{"formula": "BiHo6O12", "sg": "R-3, rhombohedral", "xc": "HSE06 hybrid DFT", "remark": "4f levels left out", "theoretical band gap E_g [eV]": 0.00}
{"formula": "C11H13CuNO6", "sg": "P21, monoclinic", "xc": "HSE06 hybrid DFT", "theoretical band gap E_g [eV]": 3.61}